Calculated properties

scalar-relativistic r²SCAN run on an isolated pair of neutral Zn and Au atoms, lowest electronic state found, positive if the Au end is positive finished: μ at 1.4 Å separation = -0.17 D, μ at 1.5 Å separation = -0.22 D, μ at 1.6 Å separation = -0.28 D, μ at 1.8 Å separation = -0.45 D, μ at 2 Å separation = -0.69 D, μ at 2.2 Å separation = -1.00 D